First-principles data

Crystal, Symmetry, Method, Result
Ta5Fe4Ru, "P4/mmm, no. 123", DFT (r2SCAN), Ta-5d N(EF) per eV per Ta atom 0.59; Fe-3d N(EF) per eV per Fe atom 0.44; Ru-4d N(EF) per eV per Ru atom 0.28
BaNi2Ge2, I4/mmm, DFT (r2SCAN), Ba-5d N(EF) per eV per Ba atom 0.32; Ni-3d N(EF) per eV per Ni atom 0.55; Ge-4s N(EF) per eV per Ge atom 0.044; Ge-4p N(EF) per eV per Ge atom 0.45
Nb4CAs2, "Pbam, no. 55", DFT (r2SCAN), Nb-4d N(EF) per eV per Nb atom 0.62; C-2p N(EF) per eV per C atom 0.073; As-4s N(EF) per eV per As atom 0.017; As-4p N(EF) per eV per As atom 0.11
Cr3RhAs4, "P2/m, no. 10", DFT (r2SCAN), Cr-3d N(EF) per eV per Cr atom 0.45; Rh-4d N(EF) per eV per Rh atom 0.53; As-4s N(EF) per eV per As atom 0.035; As-4p N(EF) per eV per As atom 0.25
Nb2Te3, P21/m, DFT (r2SCAN), Nb-4d N(EF) per eV per Nb atom 0.82; Te-5s N(EF) per eV per Te atom 0.008; Te-5p N(EF) per eV per Te atom 0.13
Pt5Al2Ge, "Pbam, no. 55", DFT (r2SCAN), Pt-5d N(EF) per eV per Pt atom 0.37; Al-3p N(EF) per eV per Al atom 0.31; Ge-4s N(EF) per eV per Ge atom 0.093; Ge-4p N(EF) per eV per Ge atom 0.19
La2Pd4Zn5, "Fmmm, no. 69", DFT (r2SCAN), La-5d N(EF) per eV per La atom 0.91; La-4f N(EF) per eV per La atom 0.086; Pd-4d N(EF) per eV per Pd atom 0.12; Zn-3d N(EF) per eV per Zn atom 0.008
CaAu4Cd2, "I4/mmm, no. 139", DFT (r2SCAN), Ca-3d N(EF) per eV per Ca atom 0.32; Au-5d N(EF) per eV per Au atom 0.042; Cd-4d N(EF) per eV per Cd atom 0.006
Hf8C5N3, "R-3m, no. 166", DFT (r2SCAN), Hf-5d N(EF) per eV per Hf atom 0.27; C-2p N(EF) per eV per C atom 0.11; N-2p N(EF) per eV per N atom 0.11
CaLa2Au3, "P4/mmm, no. 123", DFT (r2SCAN), Ca-3d N(EF) per eV per Ca atom 0.37; La-5d N(EF) per eV per La atom 0.97; La-4f N(EF) per eV per La atom 0.13; Au-5d N(EF) per eV per Au atom 0.093
La6Mg23, "Fm-3m, no. 225", DFT (r2SCAN), La-5d N(EF) per eV per La atom 1.82; La-4f N(EF) per eV per La atom 0.12
Hf3Au4Ge2, "P-62m, no. 189", DFT (r2SCAN), Hf-5d N(EF) per eV per Hf atom 0.53; Au-5d N(EF) per eV per Au atom 0.058; Ge-4s N(EF) per eV per Ge atom 0.004; Ge-4p N(EF) per eV per Ge atom 0.095
BaAu6In4, P-6, DFT (r2SCAN), Ba-5d N(EF) per eV per Ba atom 0.68; Au-5d N(EF) per eV per Au atom 0.11; In-5s N(EF) per eV per In atom 0.13; In-5p N(EF) per eV per In atom 0.54
Ca5Ga2Ge5, "C2/m, no. 12", DFT (r2SCAN), Ca-3d N(EF) per eV per Ca atom 0.27; Ga-4s N(EF) per eV per Ga atom 0.015; Ga-4p N(EF) per eV per Ga atom 0.33; Ge-4s N(EF) per eV per Ge atom 0.012; Ge-4p N(EF) per eV per Ge atom 0.34
MnNi2AuN, "P4/mmm, no. 123", DFT (r2SCAN), Mn-3d N(EF) per eV per Mn atom 0.19; Ni-3d N(EF) per eV per Ni atom 0.67; Au-5d N(EF) per eV per Au atom 0.058; N-2p N(EF) per eV per N atom 0.24
ScAgZn, "P63/mmc, no. 194", DFT (r2SCAN), Sc-3d N(EF) per eV per Sc atom 0.87; Ag-4d N(EF) per eV per Ag atom 0.045; Zn-3d N(EF) per eV per Zn atom 0.007
CeNi2Al5, "Immm, no. 71", DFT (r2SCAN), Ce-5d N(EF) per eV per Ce atom 0.45; Ce-4f N(EF) per eV per Ce atom 0.68; Ni-3d N(EF) per eV per Ni atom 0.30; Al-3p N(EF) per eV per Al atom 0.19
Hf2Ni2Si3, "Cmcm, no. 63", DFT (r2SCAN), Hf-5d N(EF) per eV per Hf atom 0.53; Ni-3d N(EF) per eV per Ni atom 0.43; Si-3p N(EF) per eV per Si atom 0.13
Y2Mn3Si5, Cm, DFT (r2SCAN), Y-4d N(EF) per eV per Y atom 0.40; Mn-3d N(EF) per eV per Mn atom 0.81; Si-3p N(EF) per eV per Si atom 0.12
Sr2Pt4AuSi3, P-4m2, DFT (r2SCAN), Sr-4d N(EF) per eV per Sr atom 0.38; Pt-5d N(EF) per eV per Pt atom 0.32; Au-5d N(EF) per eV per Au atom 0.14; Si-3p N(EF) per eV per Si atom 0.53
SrAgIn2, "Cmcm, no. 63", DFT (r2SCAN), Sr-4d N(EF) per eV per Sr atom 0.37; Ag-4d N(EF) per eV per Ag atom 0.035; In-5s N(EF) per eV per In atom 0.057; In-5p N(EF) per eV per In atom 0.34
PrPdP, "P63/mmc, no. 194", DFT (r2SCAN), Pr-5d N(EF) per eV per Pr atom 0.55; Pd-4d N(EF) per eV per Pd atom 0.091; P-3p N(EF) per eV per P atom 0.11
Zr4AlSnN2, "P-6m2, no. 187", DFT (r2SCAN), Zr-4d N(EF) per eV per Zr atom 0.59; Al-3p N(EF) per eV per Al atom 0.17; Sn-5s N(EF) per eV per Sn atom 0.015; Sn-5p N(EF) per eV per Sn atom 0.18; N-2p N(EF) per eV per N atom 0.067
V4P3, "Cmcm, no. 63", DFT (r2SCAN), V-3d N(EF) per eV per V atom 0.89; P-3p N(EF) per eV per P atom 0.074